DFT results

GaPO4 (I-4), (100) surface, 9.9 Å film
functional: DFT-PBEsol
nearest-neighbor distance averaged over all atoms: 1.588 Å
film thickness measured between the outermost atomic centers: 9.189 Å
shortest interatomic distance: 1.461 Å

(11-20) ferroelectric LiNbO3 surface (R3c), t_film = 7.8 Å
functional: DFT-PBE
nearest-neighbor distance averaged over all atoms: 1.879 Å
film thickness measured between the outermost atomic centers: 8.141 Å
shortest interatomic distance: 1.767 Å

SnSSe (P3m1), sheet, 3 layers
functional: PBE+D3(BJ)
nearest-neighbor distance averaged over all atoms: 2.638 Å
vertical height h between the lowest and highest atoms: 14.95 Å
average spacing between adjacent layers: 5.936 Å

(001) monoclinic GaAl2 surface (C2/m), t_film = 4.7 Å
functional: DFT-PBE
nearest-neighbor distance averaged over all atoms: 2.867 Å
film thickness measured between the outermost atomic centers: 2.680 Å
shortest interatomic distance: 2.836 Å

Fe2Ni3, (001) film, about 13 Å thick ({110} on the underlying cubic axes), with Pd for the outermost Ni
functional: DFT-PBE
nearest-neighbor distance averaged over all atoms: 2.490 Å
vertical height h between the lowest and highest atoms: 11.67 Å
dNN between a substituted site and the rest of the film: 2.610 Å

LiCuSn2 (P-3m1), (11-20) surface, 6.4 Å film
functional: DFT-PBE
nearest-neighbor distance averaged over all atoms: 2.660 Å
film thickness measured between the outermost atomic centers: 4.530 Å
shortest interatomic distance: 2.615 Å

(100) tetragonal Cu2CdGeSe4 surface, t_film = 5.7 Å
functional: DFT-PBEsol
nearest-neighbor distance averaged over all atoms: 2.329 Å
film thickness measured between the outermost atomic centers: 5.769 Å
shortest interatomic distance: 2.285 Å

(11-20) rhombohedral ZrNbBSi surface (R3m), t_film = 3.4 Å
functional: DFT-PBE
nearest-neighbor distance averaged over all atoms: 2.245 Å
film thickness measured between the outermost atomic centers: 2.551 Å
shortest interatomic distance: 2.096 Å

monoclinic ScSbTe3 (P2/m), two-dimensional (2D) nanosheet, layer count 3
functional: PBE+D3(BJ)
nearest-neighbor distance averaged over all atoms: 2.912 Å
vertical height h between the lowest and highest atoms: 27.37 Å
average spacing between adjacent layers: 10.07 Å

Ti2SeS (P-6m2), (11-20) surface, 6.6 Å film
functional: DFT-PBEsol
nearest-neighbor distance averaged over all atoms: 2.382 Å
film thickness measured between the outermost atomic centers: 5.526 Å
shortest interatomic distance: 2.291 Å

(110) zincblende InSb surface, t_film = 7.0 Å
functional: DFT-PBE
nearest-neighbor distance averaged over all atoms: 2.869 Å
film thickness measured between the outermost atomic centers: 5.235 Å
shortest interatomic distance: 2.856 Å

(0001) trigonal SnO2 surface (P3_121), t_film = 10.4 Å
functional: DFT-PBEsol
nearest-neighbor distance averaged over all atoms: 1.945 Å
film thickness measured between the outermost atomic centers: 8.198 Å
shortest interatomic distance: 1.922 Å

(010) orthorhombic ordered Sc0.6In0.2Al0.2N surface (Imm2), t_film = 4.5 Å
functional: DFT (r2SCAN)
nearest-neighbor distance averaged over all atoms: 2.137 Å
film thickness measured between the outermost atomic centers: 2.534 Å
shortest interatomic distance: 1.982 Å

Li2Sr2CTe (Pmn21), (100) surface, 6.2 Å film
functional: DFT-PBEsol
nearest-neighbor distance averaged over all atoms: 2.429 Å
film thickness measured between the outermost atomic centers: 6.337 Å
shortest interatomic distance: 1.295 Å

Fe2PtNi3 (P4/mmm), (110) surface, 7.3 Å film
functional: DFT-PBEsol
nearest-neighbor distance averaged over all atoms: 2.429 Å
film thickness measured between the outermost atomic centers: 5.712 Å
shortest interatomic distance: 2.395 Å

(001) tetragonal gamma-LiAlO2 surface, t_film = 7.8 Å
functional: DFT-PBEsol
nearest-neighbor distance averaged over all atoms: 1.759 Å
film thickness measured between the outermost atomic centers: 6.451 Å
shortest interatomic distance: 1.671 Å

(11-20) hexagonal IrCu surface (P-6m2), t_film = 8.0 Å
functional: DFT-PBEsol
nearest-neighbor distance averaged over all atoms: 2.523 Å
film thickness measured between the outermost atomic centers: 6.422 Å
shortest interatomic distance: 2.510 Å

(100) tetragonal CoNi2Si6 surface (I4/mmm), t_film = 7.6 Å
functional: DFT-PBEsol
nearest-neighbor distance averaged over all atoms: 2.301 Å
film thickness measured between the outermost atomic centers: 5.789 Å
shortest interatomic distance: 2.256 Å

(100) monoclinic ordered Hf0.5Zr0.5O2 surface (P2_1), t_film = 5.0 Å
functional: DFT-PBEsol
nearest-neighbor distance averaged over all atoms: 1.999 Å
film thickness measured between the outermost atomic centers: 4.190 Å
shortest interatomic distance: 1.945 Å

GeTe (Ibam), sheet, 1 layer
functional: rev-vdW-DF2
nearest-neighbor distance averaged over all atoms: 2.777 Å
vertical height h between the lowest and highest atoms: 3.514 Å
lattice parameter a: 4.031 Å
b lattice parameter: 10.45 Å

monoclinic Ga3Te2Se (Cm), two-dimensional (2D) nanosheet, layer count 2
functional: PBE+D3(BJ)
nearest-neighbor distance averaged over all atoms: 2.525 Å
vertical height h between the lowest and highest atoms: 12.64 Å
average spacing between adjacent layers: 7.292 Å

NiSe, slab cut parallel to the (11-20) plane, ≈10 Å thick, Se → S substitution at the outermost Se sites
functional: DFT-PBEsol
nearest-neighbor distance averaged over all atoms: 2.281 Å
vertical height h between the lowest and highest atoms: 8.125 Å
dNN between a substituted site and the rest of the film: 2.217 Å

CdMnBrCl3, two-dimensional (2D) nanosheet
functional: DFT-PBEsol
nearest-neighbor distance averaged over all atoms: 2.566 Å
vertical height h between the lowest and highest atoms: 3.015 Å
lattice parameter a: 3.750 Å
b lattice parameter: 6.560 Å
average distance from Cl to its 3 nearest neighbors: 2.576 Å
average distance from Br to its 3 nearest neighbors: 2.709 Å

(11-20) trigonal MgZn2O3 surface (P3m1), t_film = 4.8 Å
functional: DFT (LDA)
nearest-neighbor distance averaged over all atoms: 1.869 Å
film thickness measured between the outermost atomic centers: 3.238 Å
shortest interatomic distance: 1.826 Å

(010) cubic PdSe2 surface, t_film = 9.4 Å
functional: DFT-PBE
nearest-neighbor distance averaged over all atoms: 2.474 Å
film thickness measured between the outermost atomic centers: 7.871 Å
shortest interatomic distance: 2.399 Å

(0001) hexagonal Cu3Sn surface (P6_3/mmc), t_film = 8.6 Å
functional: DFT-PBE
nearest-neighbor distance averaged over all atoms: 2.642 Å
film thickness measured between the outermost atomic centers: 6.830 Å
shortest interatomic distance: 2.586 Å

(0001) rhombohedral InAlTe3 surface (R-3), t_film = 13.0 Å
functional: DFT-PBEsol
nearest-neighbor distance averaged over all atoms: 2.816 Å
film thickness measured between the outermost atomic centers: 9.981 Å
shortest interatomic distance: 2.759 Å

(010) orthorhombic FeNiB2 surface (Pmn2_1), t_film = 15.6 Å
functional: DFT-PBE
remark: doubtful
nearest-neighbor distance averaged over all atoms: 1.953 Å
film thickness measured between the outermost atomic centers: 14.46 Å
shortest interatomic distance: 1.799 Å

(11-20) trigonal ordered InP0.5Sb0.5 surface (P3m1), t_film = 4.4 Å
functional: DFT-PBEsol
nearest-neighbor distance averaged over all atoms: 2.558 Å
film thickness measured between the outermost atomic centers: 3.167 Å
shortest interatomic distance: 2.485 Å

(001) orthorhombic AuCuSn2 surface (Pnnm), t_film = 8.7 Å
functional: DFT-PBE
nearest-neighbor distance averaged over all atoms: 2.710 Å
film thickness measured between the outermost atomic centers: 6.661 Å
shortest interatomic distance: 2.665 Å

(100) orthorhombic RhCo surface (Pmmn), t_film = 5.2 Å
functional: DFT (LDA)
nearest-neighbor distance averaged over all atoms: 2.397 Å
film thickness measured between the outermost atomic centers: 3.849 Å
shortest interatomic distance: 2.374 Å

KAsF6 (R-3), (11-20) surface, 7.4 Å film
functional: DFT (r2SCAN)
nearest-neighbor distance averaged over all atoms: 1.868 Å
film thickness measured between the outermost atomic centers: 6.369 Å
shortest interatomic distance: 1.730 Å